Relaxed structures from a DFT study of Cu on Zn's site in MgZn7Se8 (F-43m)

They can include metastable forms and reference structures, such as a clean host or a free molecule. Learned potentials proposed many of the starting structures, and made any amorphous part.

A periodic cell (CuMg4Se32Zn27, charge -1), relaxed in r2SCAN with forces of up to 0.12 eV/Å left:
64
Lattice="0 11.4043 0 -11.4043 0 0 0 0 11.4043" pbc="T T T"
Zn -2.859 8.546 0.001
Se -4.275 1.424 1.422
Se -1.425 4.276 1.422
Se -9.98 7.129 1.421
Se -7.129 9.979 1.421
Se -9.942 1.462 1.453
Se -7.155 4.248 1.456
Se -4.247 7.16 1.464
Se -1.458 9.948 1.452
Zn -8.551 0.002 2.852
Zn -11.402 2.854 2.853
Zn -5.673 2.879 2.872
Zn -8.53 5.728 2.872
Zn -2.883 5.669 2.873
Zn -5.738 8.524 2.878
Zn -0.012 8.543 2.854
Zn -2.862 11.394 2.856
Se -7.158 1.465 4.237
Se -9.936 4.241 4.24
Se -1.471 7.157 4.242
Se -4.247 9.932 4.244
Se -1.424 1.423 4.269
Se -4.305 4.302 4.302
Se -7.105 7.099 4.301
Se -9.983 9.981 4.267
Mg -5.697 0.006 5.697
Zn -8.525 2.87 5.729
Zn -2.873 2.875 5.668
Mg -11.4 5.704 5.694
Cu -5.714 5.694 5.697
Zn -8.532 8.533 5.664
Zn -2.881 8.521 5.735
Zn -0.002 11.403 5.704
Se -9.975 1.426 7.124
Se -7.096 4.307 7.09
Se -4.307 7.093 7.096
Se -7.154 9.941 7.149
Se -1.426 9.978 7.125
Se -4.242 1.469 7.156
Se -1.46 4.249 7.151
Se -9.937 7.163 7.154
Zn -2.859 0.001 8.547
Zn -5.729 2.88 8.525
Zn -0.004 2.854 8.545
Zn -8.53 5.67 8.518
Zn -2.877 5.727 8.523
Zn -11.402 8.546 8.547
Zn -5.676 8.521 8.523
Zn -8.544 11.397 8.543
Se -1.458 1.458 9.941
Se -4.242 4.244 9.937
Se -7.163 7.159 9.933
Se -9.944 9.945 9.94
Se -7.124 1.429 9.97
Se -9.976 4.278 9.969
Se -1.425 7.128 9.974
Se -4.277 9.978 9.973
Mg -11.401 0.002 11.399
Zn -8.547 2.856 11.4
Zn -2.856 2.851 11.401
Mg -5.699 5.706 11.396
Zn -0.001 5.698 11.402
Zn -8.551 8.547 11.399
Zn -5.705 11.402 11.401

A periodic cell (CuMg4Se32Zn27, charge +1, net moment 2 μB), relaxed in r2SCAN:
64
Lattice="0 11.4043 0 -11.4043 0 0 0 0 11.4043" pbc="T T T"
Zn -2.856 8.55 0
Se -4.275 1.434 1.428
Se -1.428 4.278 1.424
Se -9.97 7.128 1.427
Se -1.455 9.95 1.449
Se -7.126 9.976 1.425
Se -9.94 1.463 1.46
Se -7.153 4.249 1.454
Se -4.241 7.165 1.457
Zn -0.008 8.549 2.849
Zn -8.552 0.001 2.851
Zn -5.704 2.866 2.868
Zn 0.001 2.852 2.851
Zn -8.541 5.694 2.865
Zn -2.865 5.698 2.857
Zn -5.709 8.54 2.861
Zn -2.857 11.396 2.85
Se -7.158 1.466 4.243
Se -9.936 4.24 4.245
Se -1.462 7.163 4.237
Se -4.242 9.941 4.238
Se -1.429 1.432 4.27
Se -4.296 4.318 4.296
Se -7.088 7.106 4.296
Se -9.973 9.976 4.268
Mg -5.694 0.003 5.695
Zn -8.54 2.855 5.72
Zn -2.866 2.863 5.698
Mg -11.402 5.708 5.691
Cu -5.71 5.695 5.697
Zn -8.544 8.537 5.695
Zn -2.866 8.537 5.703
Zn -0.005 11.4 5.709
Se -9.977 1.425 7.125
Se -7.093 4.31 7.089
Se -4.301 7.099 7.081
Se -7.156 9.947 7.149
Se -1.431 9.974 7.124
Se -4.244 1.469 7.158
Se -1.455 4.25 7.151
Se -9.937 7.16 7.155
Zn -2.857 0 8.55
Zn -5.721 2.865 8.537
Zn -8.545 5.678 8.531
Zn -2.871 5.693 8.534
Zn -5.712 8.527 8.531
Zn 0.001 8.548 8.549
Zn -0.003 2.847 8.552
Zn -8.555 11.399 8.552
Se -1.462 1.461 9.94
Se -4.246 4.243 9.936
Se -7.166 7.156 9.933
Se -9.943 9.941 9.939
Se -7.125 1.429 9.972
Se -9.977 4.277 9.972
Se -1.432 7.129 9.965
Se -4.278 9.97 9.963
Mg -11.401 0.003 11.399
Zn -8.555 2.848 11.402
Zn -2.855 2.85 11.4
Mg -5.697 5.71 11.398
Zn -0.003 5.692 11.4
Zn -8.554 8.549 11.4
Zn -5.713 11.4 11.401

A periodic cell (CuMg4Se32Zn27, net moment 1 μB), relaxed in r2SCAN:
64
Lattice="0 11.4043 0 -11.4043 0 0 0 0 11.4043" pbc="T T T"
Zn -8.544 2.858 0.002
Zn -2.858 8.545 -0.001
Se -4.278 1.439 1.425
Se -1.425 4.281 1.421
Se -9.965 7.125 1.424
Se -1.457 9.946 1.445
Se -7.123 9.978 1.419
Se -9.934 1.468 1.459
Se -7.149 4.256 1.467
Se -4.24 7.164 1.465
Zn 0 8.555 2.846
Zn -2.849 11.402 2.847
Zn -8.544 0.006 2.853
Zn -11.397 2.858 2.854
Zn -5.688 2.88 2.883
Zn -8.525 5.716 2.882
Zn -2.867 5.685 2.868
Zn -5.72 8.537 2.869
Se -7.156 1.474 4.245
Se -9.928 4.247 4.245
Se -1.457 7.162 4.232
Se -4.242 9.946 4.233
Se -1.415 1.424 4.267
Se -4.259 4.3 4.321
Se -7.105 7.144 4.319
Se -9.98 9.989 4.266
Mg -5.693 0.007 5.694
Zn -8.538 2.864 5.728
Zn -2.85 2.852 5.688
Mg -11.396 5.71 5.693
Cu -5.711 5.694 5.69
Zn -2.863 8.54 5.692
Zn -8.554 8.553 5.686
Zn -0.003 11.401 5.704
Se -9.975 1.426 7.126
Se -1.453 4.247 7.148
Se -7.104 4.301 7.11
Se -4.297 7.103 7.07
Se -7.156 9.948 7.146
Se -1.432 9.971 7.122
Se -4.241 1.47 7.154
Se -9.935 7.162 7.153
Zn -2.858 0.006 8.537
Zn -5.725 2.862 8.528
Zn -0.001 2.852 8.545
Zn -8.545 5.679 8.528
Zn -2.873 5.692 8.521
Zn -11.396 8.546 8.538
Zn -5.712 8.528 8.519
Zn -8.547 11.4 8.544
Se -1.46 1.461 9.936
Se -4.25 4.244 9.931
Se -7.159 7.153 9.93
Se -9.941 9.944 9.936
Se -7.126 1.43 9.971
Se -9.973 4.275 9.972
Se -1.435 7.127 9.956
Se -4.277 9.967 9.955
Mg -11.396 0.007 11.399
Zn -2.854 2.858 11.393
Mg -5.694 5.71 11.4
Zn -0.002 5.693 11.393
Zn -8.545 8.547 11.392
Zn -5.71 11.401 11.393

A periodic cell (CuMg4Se32Zn27, charge -1), relaxed in r2SCAN:
64
Lattice="0 11.4043 0 -11.4043 0 0 0 0 11.4043" pbc="T T T"
Mg -11.376 0.033 0.021
Zn -5.697 0.01 0.009
Zn -8.574 2.816 0.035
Zn -2.83 2.885 0.026
Zn -0.035 5.677 0.027
Zn -8.575 8.546 0.017
Zn -2.84 8.565 0.009
Se -4.266 1.431 1.427
Se -1.408 4.259 1.443
Se -9.982 7.115 1.432
Se -7.124 9.977 1.421
Se -9.962 1.483 1.483
Se -7.159 4.25 1.453
Se -4.242 7.171 1.458
Se -1.451 9.961 1.458
Zn -8.573 0.031 2.817
Zn -5.705 2.854 2.85
Zn -2.827 5.678 2.818
Zn -2.825 0.025 2.883
Cu -0.03 2.841 2.856
Zn -8.576 5.666 2.887
Zn -11.4 8.56 2.85
Zn -5.709 8.55 2.86
Se -7.159 1.462 4.24
Se -9.964 4.217 4.218
Se -1.453 7.159 4.234
Se -4.241 9.944 4.239
Se -1.403 1.447 4.253
Se -4.264 4.275 4.271
Se -7.128 7.129 4.28
Se -9.976 9.994 4.269
Mg -5.698 0.008 5.695
Zn -0.029 0.027 5.675
Zn -2.823 2.819 5.676
Zn -8.576 2.883 5.671
Mg -11.375 5.681 5.669
Zn -5.697 5.689 5.691
Zn -2.84 8.55 5.691
Zn -8.566 8.558 5.693
Se -9.976 1.433 7.115
Se -1.451 4.244 7.145
Se -7.126 4.28 7.126
Se -4.272 7.131 7.122
Se -1.424 9.982 7.123
Se -4.239 1.464 7.16
Se -9.948 7.164 7.16
Se -7.165 9.952 7.156
Zn -5.709 2.844 8.549
Zn -11.4 2.853 8.548
Zn -2.84 5.691 8.544
Zn -8.568 0.01 8.552
Zn -2.838 0.015 8.556
Zn -8.575 5.683 8.558
Zn -5.709 8.554 8.551
Zn -0.011 8.552 8.552
Se -1.454 1.47 9.949
Se -4.244 4.243 9.935
Se -7.174 7.164 9.941
Se -9.951 9.945 9.943
Se -7.127 1.425 9.975
Se -9.981 4.27 9.991
Se -1.429 7.131 9.976
Se -4.271 9.986 9.972
Mg -5.7 5.706 11.401

A periodic cell (CuMg4Se32Zn27, charge +1, atomic moments summing to 1.5 μB), relaxed in r2SCAN:
64
Lattice="0 11.4043 0 -11.4043 0 0 0 0 11.4043" pbc="T T T"
Zn -5.7 0.002 0.004
Mg -0.004 0.022 0.011
Zn -2.836 2.843 0.016
Zn -8.556 2.862 0.014
Zn -0.002 5.696 0.009
Zn -2.842 8.564 0.008
Se -4.266 1.429 1.432
Se -7.147 4.255 1.449
Se -1.377 4.256 1.442
Se -9.973 7.129 1.42
Se -7.138 9.991 1.425
Se -9.959 1.521 1.487
Se -4.226 7.163 1.463
Se -1.451 9.959 1.465
Zn -5.698 2.864 2.842
Zn -8.56 5.686 2.84
Zn -11.397 8.554 2.84
Zn -8.572 0.022 2.86
Zn -2.846 0 2.872
Cu -0.027 2.833 2.871
Zn -2.831 5.686 2.855
Zn -5.709 8.547 2.866
Se -7.151 1.469 4.232
Se -9.957 4.212 4.187
Se -1.451 7.169 4.23
Se -4.241 9.941 4.243
Se -1.409 1.446 4.258
Se -4.263 4.274 4.272
Se -7.14 7.121 4.276
Se -9.982 9.989 4.269
Mg -5.695 0.002 5.702
Zn -0.018 0.003 5.696
Zn -8.571 2.835 5.682
Zn -2.843 2.833 5.7
Zn -5.703 5.694 5.7
Mg -0.004 5.691 5.681
Zn -2.851 8.547 5.702
Zn -8.563 8.557 5.706
Se -9.986 1.434 7.119
Se -1.452 4.24 7.149
Se -7.139 4.274 7.115
Se -4.275 7.127 7.126
Se -1.429 9.983 7.123
Se -4.238 1.461 7.164
Se -9.952 7.162 7.151
Se -7.165 9.953 7.156
Zn -8.57 5.7 8.549
Zn -2.846 5.692 8.546
Zn -5.711 8.554 8.549
Zn -8.566 11.403 8.549
Zn -2.848 0.004 8.56
Zn -5.71 2.834 8.553
Zn -11.399 2.865 8.553
Zn -0.015 8.554 8.552
Se -1.451 1.475 9.94
Se -4.23 4.236 9.944
Se -7.168 7.165 9.932
Se -9.951 9.955 9.945
Se -7.139 1.427 9.983
Se -9.975 4.282 9.981
Se -1.428 7.126 9.981
Se -4.274 9.981 9.976
Mg -5.695 5.712 11.393
Zn -8.563 8.553 11.396

A periodic cell (CuMg4Se32Zn27, atomic moments summing to 0.8 μB), relaxed in r2SCAN:
64
Lattice="0 11.4043 0 -11.4043 0 0 0 0 11.4043" pbc="T T T"
Mg -11.396 0.043 0.033
Zn -5.694 0.012 0.008
Zn -8.552 2.855 0.025
Zn -2.846 2.874 0.018
Zn -0.024 5.691 0.021
Zn -8.567 8.56 0.004
Zn -2.835 8.575 0.009
Se -4.264 1.435 1.43
Se -1.411 4.275 1.442
Se -9.976 7.126 1.426
Se -7.127 9.988 1.422
Se -9.927 1.511 1.519
Se -7.138 4.256 1.451
Se -4.24 7.183 1.454
Se -1.447 9.967 1.472
Zn -5.687 2.866 2.85
Cu -0.017 2.855 2.845
Zn -8.556 5.683 2.845
Zn -2.849 5.698 2.824
Zn -8.549 0.017 2.855
Zn -2.843 0.017 2.877
Zn -11.39 8.563 2.851
Zn -5.71 8.556 2.86
Se -7.135 1.463 4.24
Se -9.939 4.19 4.187
Se -1.454 7.163 4.224
Se -4.236 9.942 4.245
Se -1.399 1.444 4.259
Se -4.261 4.286 4.275
Se -7.139 7.125 4.277
Se -9.973 9.993 4.274
Mg -5.688 0 5.707
Zn -0.021 0.016 5.686
Zn -8.56 2.836 5.68
Zn -2.839 2.827 5.684
Zn -5.697 5.702 5.698
Mg -0.003 5.675 5.661
Zn -8.565 8.563 5.701
Zn -2.839 8.552 5.7
Se -9.981 1.432 7.121
Se -1.452 4.237 7.148
Se -7.139 4.281 7.116
Se -4.271 7.134 7.126
Se -9.955 7.153 7.144
Se -1.423 9.988 7.128
Se -4.235 1.465 7.169
Se -7.164 9.952 7.162
Zn -2.835 5.704 8.545
Zn -8.562 0.008 8.552
Zn -2.837 0.015 8.567
Zn -11.392 2.866 8.554
Zn -5.711 2.851 8.552
Zn -8.571 5.7 8.557
Zn -5.703 8.562 8.554
Zn -0.009 8.556 8.551
Se -4.236 4.25 9.933
Se -7.172 7.173 9.937
Se -7.133 1.431 9.984
Se -1.447 1.484 9.955
Se -9.976 4.282 9.993
Se -1.422 7.137 9.979
Se -9.954 9.964 9.953
Se -4.268 9.99 9.979
Mg -5.691 5.72 11.392

A periodic cell (CuMg8Se64Zn55, charge -1), relaxed in r2SCAN:
128
Lattice="-11.4043 0 11.4043 0 11.4043 11.4043 -11.4043 11.4043 0" pbc="T T T"
Mg -11.404 11.402 0
Se -4.274 4.274 4.274
Se -7.129 7.129 4.274
Se -9.98 9.979 4.272
Se -12.829 12.827 4.273
Zn -5.703 5.703 5.702
Zn -8.558 8.559 5.704
Zn -11.406 11.404 5.71
Zn -14.252 14.252 5.704
Se -7.13 4.274 7.129
Se -4.274 7.129 7.129
Se -12.831 9.977 7.128
Se -9.982 12.826 7.13
Se -9.949 7.159 7.159
Se -7.161 9.948 7.16
Se -15.65 12.858 7.159
Se -12.861 15.647 7.16
Zn -8.558 5.707 8.558
Zn -11.411 8.557 8.556
Zn -5.705 8.559 8.558
Zn -14.254 11.399 8.555
Zn -8.557 11.411 8.557
Zn -17.105 14.252 8.556
Zn -11.401 14.252 8.556
Zn -14.252 17.106 8.556
Se -7.159 7.159 9.95
Se -9.946 9.945 9.946
Se -12.861 12.859 9.946
Se -15.648 15.647 9.947
Se -9.98 4.272 9.98
Se -12.829 7.127 9.978
Se -15.682 9.977 9.977
Se -4.273 9.98 9.979
Se -18.536 12.827 9.98
Se -7.129 12.828 9.98
Se -9.982 15.678 9.979
Se -12.829 18.536 9.98
Zn -11.405 5.712 11.404
Zn -14.253 8.557 11.396
Zn -8.556 8.557 11.41
Zn -17.099 11.404 11.403
Mg -11.404 11.402 11.403
Zn -5.711 11.405 11.405
Zn -19.952 14.263 11.414
Zn -14.252 14.252 11.408
Zn -8.557 14.254 11.397
Mg -17.106 17.104 11.42
Zn -11.406 17.101 11.404
Zn -14.265 19.952 11.414
Se -12.828 4.271 12.829
Se -9.979 7.127 12.829
Se -18.537 9.978 12.828
Se -7.129 9.978 12.83
Se -15.68 12.827 12.826
Se -4.273 12.827 12.829
Se -12.83 15.678 12.828
Se -9.981 18.535 12.828
Se -15.649 7.159 12.858
Se -12.862 9.945 12.86
Se -21.352 12.86 12.861
Se -9.947 12.861 12.859
Se -18.567 15.646 12.873
Se -7.161 15.647 12.86
Se -15.649 18.565 12.871
Se -12.863 21.349 12.862
Zn -17.104 8.559 14.249
Zn -11.4 8.557 14.25
Zn -14.251 11.411 14.249
Zn -11.41 14.253 14.249
Zn -14.251 5.706 14.25
Zn -19.951 11.415 14.262
Zn -8.556 11.401 14.25
Zn -22.799 14.263 14.262
Zn -17.073 14.285 14.283
Zn -5.705 14.252 14.251
Zn -19.93 17.141 14.285
Zn -14.287 17.074 14.283
Zn -8.558 17.106 14.25
Zn -17.143 19.928 14.285
Zn -11.416 19.951 14.263
Zn -14.264 22.799 14.263
Se -12.858 7.159 15.649
Se -15.647 9.948 15.646
Se -18.563 12.869 15.647
Se -7.159 12.858 15.649
Se -21.339 15.644 15.648
Se -9.948 15.647 15.646
Se -12.872 18.563 15.648
Se -15.647 21.337 15.646
Se -9.981 9.98 15.677
Se -12.828 12.828 15.677
Se -15.704 15.703 15.702
Se -18.511 18.508 15.706
Zn -14.25 8.559 17.103
Mg -17.104 11.418 17.106
Zn -11.405 11.406 17.098
Zn -19.928 14.28 17.141
Zn -14.284 14.285 17.069
Zn -8.557 14.252 17.103
Mg -22.792 17.103 17.105
Cu -17.114 17.105 17.108
Mg -11.42 17.104 17.106
Zn -19.933 19.933 17.07
Zn -14.286 19.926 17.141
Mg -17.106 22.789 17.106
Se -12.83 9.98 18.536
Se -9.981 12.828 18.535
Se -18.513 15.701 18.511
Se -15.707 18.507 18.508
Se -15.648 12.873 18.563
Se -12.873 15.646 18.564
Se -21.344 18.566 18.563
Se -18.568 21.339 18.565
Zn -14.264 11.418 19.95
Zn -17.14 14.286 19.928
Zn -19.934 17.075 19.926
Zn -14.285 17.141 19.926
Zn -17.077 19.927 19.928
Zn -22.8 19.952 19.949
Zn -19.951 22.8 19.949
Zn -11.415 14.264 19.951
Se -15.646 15.646 21.339
Se -18.568 18.562 21.341
Se -12.861 12.86 21.352
Se -21.351 21.35 21.35
Zn -14.262 14.263 22.799
Mg -17.106 17.104 22.791
Zn -19.951 19.951 22.798

A periodic cell (CuMg8Se64Zn55, net moment 1 μB), relaxed in r2SCAN:
128
Lattice="-11.4043 0 11.4043 0 11.4043 11.4043 -11.4043 11.4043 0" pbc="T T T"
Mg -11.402 11.402 0.003
Zn -5.702 8.55 2.849
Zn -8.558 11.4 2.849
Zn -2.855 0.001 2.854
Zn -0.002 2.854 2.853
Zn -8.552 5.699 2.852
Zn -2.853 5.702 2.85
Se -4.278 4.273 4.277
Se -7.129 7.125 4.277
Se -9.981 9.972 4.277
Se -12.832 12.828 4.278
Zn -8.553 2.848 5.703
Zn -2.855 2.85 5.704
Zn -5.704 5.7 5.704
Zn -14.273 8.553 5.726
Zn -8.556 8.551 5.706
Zn -2.851 8.551 5.702
Zn -11.409 11.403 5.703
Mg -5.701 11.401 5.706
Zn -8.555 14.254 5.705
Mg -11.403 17.102 5.702
Se -7.131 4.273 7.131
Se -4.278 7.125 7.13
Se -12.829 9.98 7.135
Se -9.982 12.826 7.131
Se -9.948 7.155 7.162
Se -7.163 9.942 7.165
Se -15.653 12.861 7.161
Se -12.868 15.646 7.163
Zn -5.705 2.85 8.555
Zn -11.404 2.853 8.559
Zn -8.555 5.703 8.558
Zn -2.855 5.701 8.555
Zn -11.411 8.547 8.555
Zn -5.706 8.551 8.559
Zn -19.955 11.404 8.554
Zn -14.263 11.401 8.552
Zn -8.558 11.399 8.557
Zn -2.847 11.401 8.564
Zn -11.413 14.252 8.552
Zn -11.4 19.956 8.554
Se -9.948 9.939 9.948
Se -15.652 15.647 9.949
Se -9.977 4.273 9.985
Se -12.832 7.12 9.98
Se -7.16 7.156 9.953
Se -15.686 9.976 9.978
Se -4.276 9.971 9.986
Se -18.535 12.83 9.983
Se -7.131 12.827 9.979
Se -12.87 12.863 9.952
Se -9.97 15.68 9.965
Se -12.834 18.53 9.983
Zn -11.407 5.705 11.407
Zn -14.263 8.545 11.395
Zn -8.557 8.55 11.411
Zn -17.11 11.405 11.406
Mg -11.409 11.398 11.405
Zn -5.703 11.405 11.408
Zn -19.957 14.261 11.416
Zn -14.264 14.255 11.408
Zn -8.553 14.255 11.405
Mg -17.109 17.103 11.418
Zn -11.407 17.111 11.407
Mg -5.701 17.099 11.396
Zn -14.261 19.957 11.418
Se -12.834 4.273 12.831
Se -9.984 7.124 12.833
Se -18.534 9.969 12.828
Se -7.134 9.98 12.831
Se -15.688 12.834 12.841
Se -4.276 12.829 12.831
Se -12.848 15.683 12.849
Se -9.977 18.529 12.83
Se -15.653 7.154 12.86
Se -12.873 9.939 12.86
Se -21.351 12.862 12.867
Se -9.952 12.865 12.861
Se -7.162 15.645 12.862
Se -18.573 15.65 12.878
Se -15.659 18.567 12.88
Se -12.863 21.348 12.867
Zn -11.409 8.551 14.252
Zn -5.727 8.556 14.279
Zn -14.258 11.4 14.253
Zn -8.557 11.405 14.255
Zn -17.119 14.265 14.276
Zn -11.405 14.254 14.26
Zn -5.705 14.254 14.256
Zn -19.952 17.131 14.281
Zn -14.287 17.117 14.293
Zn -11.41 19.956 14.258
Se -12.864 7.156 15.65
Se -15.649 9.941 15.648
Se -18.573 12.848 15.648
Se -7.162 12.859 15.649
Se -21.352 15.643 15.647
Se -9.945 15.644 15.648
Se -9.987 9.98 15.676
Se -12.837 12.829 15.683
Se -15.722 15.677 15.731
Se -18.516 18.511 15.701
Se -12.87 18.566 15.662
Se -15.648 21.347 15.652
Zn -8.544 8.553 17.084
Zn -11.406 11.405 17.111
Zn -14.263 14.258 17.118
Cu -17.108 17.113 17.116
Mg -11.408 17.1 17.11
Mg -17.108 22.802 17.107
Se -12.829 9.971 18.537
Se -9.978 12.827 18.537
Se -18.497 15.664 18.491
Se -15.693 18.511 18.514
Se -15.642 12.848 18.574
Se -12.864 15.644 18.573
Se -21.345 18.565 18.556
Se -18.568 21.344 18.563
Zn -17.109 14.254 19.949
Zn -19.935 17.107 19.922
Zn -14.271 17.122 19.94
Zn -17.096 19.951 19.935
Se -15.647 15.645 21.341
Se -18.557 18.557 21.335
Se -12.86 12.86 21.356
Se -21.347 21.346 21.35
Zn -14.259 14.259 22.805
Zn -19.953 19.953 22.799

A periodic cell (CuMg4Se32Zn27, charge -1), relaxed in HSE06:
64
Lattice="0 11.4043 0 -11.4043 0 0 0 0 11.4043" pbc="T T T"
Zn -2.858 8.547 0
Se -4.276 1.421 1.42
Se -9.948 1.458 1.448
Se -1.423 4.275 1.419
Se -9.983 7.127 1.419
Se -7.129 9.98 1.418
Se -1.454 9.951 1.448
Se -7.154 4.25 1.452
Se -4.247 7.158 1.458
Zn -8.552 -0.001 2.852
Zn -5.674 2.875 2.869
Zn -0.001 2.853 2.854
Zn -8.531 5.729 2.87
Zn -2.879 5.668 2.873
Zn -5.737 8.526 2.874
Zn -0.007 8.546 2.853
Zn -2.858 11.398 2.854
Se -7.158 1.459 4.24
Se -9.943 4.245 4.241
Se -1.462 7.157 4.242
Se -4.246 9.942 4.243
Se -1.424 1.422 4.272
Se -4.291 4.288 4.285
Se -7.118 7.113 4.285
Se -9.982 9.981 4.271
Mg -5.698 0.004 5.697
Zn -8.529 2.872 5.73
Zn -2.874 2.875 5.668
Mg -11.4 5.704 5.695
Cu -5.711 5.695 5.7
Zn -8.531 8.531 5.667
Zn -2.879 8.524 5.733
Zn -0.003 11.401 5.702
Se -9.979 1.423 7.122
Se -7.112 4.291 7.108
Se -4.291 7.111 7.113
Se -7.155 9.947 7.149
Se -1.424 9.979 7.125
Se -4.242 1.462 7.154
Se -1.455 4.247 7.15
Se -9.944 7.161 7.152
Zn -5.732 2.875 8.526
Zn -0.001 2.855 8.544
Zn -8.532 5.67 8.523
Zn -2.874 5.728 8.524
Zn -5.676 8.527 8.524
Zn -0.001 8.546 8.548
Zn -8.546 11.401 8.543
Zn -2.858 11.402 8.548
Se -1.454 1.456 9.943
Se -4.243 4.246 9.939
Se -7.159 7.159 9.938
Se -9.947 9.95 9.944
Se -7.126 1.424 9.974
Se -9.978 4.277 9.975
Se -1.425 7.128 9.977
Se -4.277 9.979 9.976
Mg -11.402 0.002 11.398
Zn -8.546 2.856 11.4
Zn -2.857 2.851 11.402
Mg -5.7 5.705 11.396
Zn -0.002 5.699 11.401
Zn -8.552 8.545 11.401
Zn -5.705 11.402 11.401

A periodic cell (CuMg4Se32Zn27, net moment 1 μB), relaxed in HSE06:
64
Lattice="0 11.4043 0 -11.4043 0 0 0 0 11.4043" pbc="T T T"
Zn -8.539 2.866 0.013
Zn -2.868 8.537 0
Se -4.282 1.437 1.428
Se -9.941 1.462 1.449
Se -1.424 4.274 1.422
Se -9.968 7.124 1.427
Se -1.456 9.949 1.434
Se -7.131 9.981 1.422
Se -7.14 4.265 1.474
Se -4.254 7.151 1.466
Zn -2.848 0 2.837
Zn -0.001 8.558 2.837
Zn -8.55 0.009 2.853
Zn -11.396 2.854 2.852
Zn -5.688 2.875 2.888
Zn -8.532 5.717 2.887
Zn -2.852 5.689 2.861
Zn -5.716 8.552 2.861
Se -1.443 7.156 4.235
Se -4.249 9.961 4.234
Se -1.419 1.421 4.267
Se -7.156 1.463 4.251
Se -9.941 4.248 4.25
Se -4.25 4.304 4.327
Se -7.103 7.154 4.326
Se -9.985 9.986 4.267
Mg -5.697 0.006 5.695
Zn -2.838 2.832 5.702
Zn -8.553 2.852 5.726
Mg -11.398 5.707 5.695
Cu -5.702 5.703 5.677
Zn -8.573 8.566 5.702
Zn -2.852 8.552 5.668
Zn -0.008 11.397 5.702
Se -4.301 7.105 7.049
Se -9.986 1.418 7.13
Se -1.438 4.24 7.145
Se -7.114 4.29 7.105
Se -7.164 9.967 7.145
Se -1.438 9.966 7.121
Se -4.247 1.451 7.158
Se -9.954 7.158 7.158
Zn -5.727 2.855 8.533
Zn -8.55 5.678 8.532
Zn -2.875 5.671 8.512
Zn -5.736 8.531 8.515
Zn -8.56 0.002 8.563
Zn -11.402 2.845 8.564
Zn -0.012 8.543 8.551
Zn -2.862 11.392 8.551
Se -1.461 1.449 9.948
Se -4.257 4.244 9.94
Se -7.162 7.146 9.941
Se -9.956 9.944 9.948
Se -7.126 1.428 9.983
Se -9.978 4.28 9.984
Se -1.456 7.114 9.954
Se -4.291 9.95 9.955
Mg -11.398 0.007 11.399
Zn -2.856 2.852 11.399
Mg -5.696 5.708 11.398
Zn -0.008 5.699 11.4
Zn -8.553 8.549 11.399
Zn -5.706 11.398 11.4

A periodic cell (CuMg4Se32Zn27, charge +1, net moment 2 μB), relaxed in HSE06:
64
Lattice="0 11.4043 0 -11.4043 0 0 0 0 11.4043" pbc="T T T"
Zn -2.852 8.553 -0.001
Se -4.274 1.435 1.431
Se -7.151 4.253 1.443
Se -1.428 4.273 1.425
Se -9.969 7.13 1.431
Se -4.246 7.16 1.444
Se -7.131 9.975 1.424
Se -1.451 9.954 1.443
Se -9.946 1.458 1.453
Zn -8.555 0.002 2.847
Zn -11.402 2.849 2.849
Zn -2.844 5.719 2.836
Zn -5.687 8.56 2.839
Zn -0.008 8.554 2.844
Zn -2.851 11.396 2.845
Zn -5.727 2.855 2.852
Zn -8.551 5.674 2.851
Se -7.156 1.459 4.25
Se -1.45 7.16 4.24
Se -4.244 9.953 4.242
Se -1.44 1.44 4.272
Se -9.944 4.245 4.25
Se -4.299 4.337 4.276
Se -7.069 7.102 4.275
Se -9.964 9.965 4.272
Mg -5.694 0.003 5.695
Zn -8.556 2.845 5.713
Zn -2.866 2.864 5.717
Mg -11.4 5.708 5.693
Cu -5.721 5.683 5.718
Zn -8.54 8.537 5.716
Zn -2.847 8.556 5.686
Zn -0.003 11.401 5.708
Se -9.981 1.422 7.127
Se -7.112 4.291 7.109
Se -1.448 4.251 7.149
Se -4.287 7.116 7.079
Se -7.152 9.954 7.148
Se -1.429 9.975 7.126
Se -4.251 1.462 7.155
Se -9.944 7.153 7.153
Zn -2.86 5.678 8.543
Zn -5.726 8.541 8.542
Zn -2.854 0.001 8.551
Zn -5.716 2.849 8.553
Zn -0.002 2.843 8.556
Zn -8.557 5.687 8.55
Zn -11.402 8.551 8.551
Zn -8.559 11.401 8.555
Se -1.46 1.455 9.944
Se -4.252 4.247 9.941
Se -7.158 7.15 9.94
Se -9.948 9.945 9.945
Se -7.131 1.423 9.976
Se -9.98 4.273 9.977
Se -1.434 7.13 9.964
Se -4.276 9.969 9.964
Mg -11.4 0.004 11.395
Zn -8.557 2.845 11.4
Zn -2.853 2.848 11.398
Mg -5.697 5.709 11.394
Zn -0.003 5.69 11.401
Zn -8.555 8.549 11.396
Zn -5.714 11.401 11.401
